[r²SCAN] In2Al2SbAs3 (space group P-4m2), +1.5% uniaxial strain along [001]: average volume per atom = 27.1 Å^3/atom